Simulation summary

Pt₃SeS₃Te₂ in P3m1 was studied in HSEsol, where its calculated band-gap energy equals 0.00 eV.
Within r2SCAN, Sr₂Si₃ in Cmcm (-1.2% (001) biaxial strain) is found to have a calculated band-gap energy of 0.00 eV.
Within PBEsol, Ti₅Te₄ in I4/m (pressurized to 1 GPa) is found to have a calculated band-gap energy of 0.00 eV.
C8H12S4 in P-1 was studied in HSE06+D3, where its calculated band-gap energy equals 2.80 eV.